First-principles data

Within DFT-r2SCAN, Ca2Pt2Ge(11-1) (C2/c) (terminated by CaGe over Pt) is found to have an E_surf of 0.94 J/m².

BaCa(BO3)F(010) (Cm) (terminated by O over CaF) was studied in DFT-r2SCAN, where its E_surf equals 0.92 J/m².

Within DFT-r2SCAN, the (101) surface of SrPd2As2 (I4/mmm) (ending in As over Pd) is found to have an E_surf of 0.82 J/m².

FeAlF5(010) (Immm) (terminated by F over FeAlF3) was studied in r2SCAN+U, where its E_surf equals 0.69 J/m².

In2BP3O12(10-12) (P63/m) (terminated by O (out of InO) over a half-occupied layer of O, a half-occupied layer of O, a half-occupied layer of O, a half-occupied layer of O, P, P, In (out of InO) and 2 O) was studied in DFT-r2SCAN, where its E_surf equals 0.97 J/m².

Li3Pd(111) (Fm-3m) (terminated by a half-occupied layer of Li over Li and Pd) was studied in DFT-r2SCAN, where its E_surf equals 0.70 J/m².

The (001) surface of Ba3PtS2 (Immm) (ending in half a plane of BaPt over BaS) was studied in r2SCAN+rVV10, where its E_surf equals 0.68 J/m².

Ca3Mg2Cu2As4(10-11) (P-3m1) (terminated by As over Ca) was studied in DFT-r2SCAN, where its E_surf equals 1.02 J/m².

Within DFT-r2SCAN, IrSiSe(010) (P21/c) (terminated by Si over Se) is found to have an E_surf of 1.71 J/m².

Within DFT-r2SCAN, the (10-17) surface of ilmenite-type ZnTiO3 (R-3) (ending in O over Zn, O and Ti2O2) is found to have an E_surf of 0.85 J/m².

YAu3Si2(001) (C2/m) (terminated by Au over Au and Si) was studied in DFT-r2SCAN, where its E_surf equals 0.86 J/m².

Within DFT-r2SCAN, the (010) surface of Ca2PdAuAl4 (Amm2) (ending in Ca2PdAuAl4 over Ca2PdAuAl4) is found to have an E_surf of 1.28 J/m².

Within DFT-r2SCAN, PdSbSe(210) (P213) (terminated by 2 Sb over 2 Pd) is found to have an E_surf of 0.71 J/m².

Bi2MnSe4(31-2) (C2/m) (terminated by Se over Bi) was studied in r2SCAN+rVV10, where its E_surf equals 0.45 J/m².

TiPt5Ga(101) (P4/mmm) (terminated by a half-occupied layer of Pt over Pt and Pt) was studied in DFT-r2SCAN, where its E_surf equals 2.18 J/m².

Within DFT-r2SCAN, the (102) surface of SrCuSeF (P4/nmm) (ending in CuF over SrSe) is found to have an E_surf of 0.49 J/m².

patronite VS4(10-1) (terminated by S (out of 3 S) over 2 S (out of 3 S) and S) was studied in r2SCAN+rVV10, where its E_surf equals 0.18 J/m².

Within r2SCAN+rVV10, MgZnSe2(010) (Pmc21) (terminated by ZnSe over MgSe) is found to have an E_surf of 0.49 J/m².

The (0001) surface of Li3HoSb2 (P-3m1) (ending in half a plane of Li over Li and Sb) was studied in DFT-r2SCAN, where its E_surf equals 0.50 J/m².

ω-Hf(10-10) (terminated by Hf over Hf) was studied in DFT-r2SCAN, where its E_surf equals 2.28 J/m².

Within DFT-r2SCAN, TaNb4C4(101) (I4/m) (terminated by Nb over C and Nb) is found to have an E_surf of 2.75 J/m².

Within DFT-r2SCAN, CuP2(001) (P21/c) (terminated by CuP over P) is found to have an E_surf of 0.95 J/m².

Within DFT-r2SCAN, the (11-1) surface of CaCuP4O12 (C2/c) (ending in O (out of PO) over half a plane of P, 3 O, P (out of PO) and O) is found to have an E_surf of 0.93 J/m².

Ti4GeSi7(110) (P-1) (terminated by TiGe over Si) was studied in DFT-r2SCAN, where its E_surf equals 1.61 J/m².

Within DFT-r2SCAN, YPd5Ga2(101) (I4/mmm) (terminated by a half-occupied layer of Pd over Pd and Ga) is found to have an E_surf of 1.45 J/m².

Within DFT-r2SCAN, the (001) surface of Th2O(PO4)2 (Cmce) (ending in O over P) is found to have an E_surf of 0.93 J/m².

Ba9In4N(110) (I4/m) (terminated by Ba over In) was studied in DFT-r2SCAN, where its E_surf equals 0.41 J/m².

Within r2SCAN+U, MnSc2O4(100) (Fd-3m) (terminated by a half-occupied layer of Mn over 2 O) is found to have an E_surf of 1.33 J/m².

Within r2SCAN+U, the (110) surface of Mn2Sc2O7 (Fd-3m) (ending in half a plane of O over half a plane of MnSc, half a plane of O and MnScO3) is found to have an E_surf of 1.49 J/m².

Within r2SCAN+rVV10, Cu2HgSiTe3Se(010) (Cm) (terminated by CuTe over HgSiTeSe) is found to have an E_surf of 0.59 J/m².

Cu2O(110) (Cmcm) (terminated by Cu over O) was studied in DFT-r2SCAN, where its E_surf equals 0.53 J/m².

Within DFT-r2SCAN, Na2Cr2O7(011) (P-1) (terminated by O over O and 2 O) is found to have an E_surf of 0.25 J/m².